DFT results

adsorbed OH on the Co/Si-terminated (100) surface of CoSi, surface cell area 1.17 nm²
functional: optB88-vdW//rev-vdW-DF2
remark: not checked against measurements; the surface itself rearranges
mean formation energy per adsorbate (6.8 per nm², against H2O(g) and H2(g)): -0.79 eV
mean formation energy per adsorbate (8.5 per nm², against H2O(g) and H2(g)): -0.76 eV
mean formation energy per adsorbate (13.7 per nm², against H2O(g) and H2(g)): -0.55 eV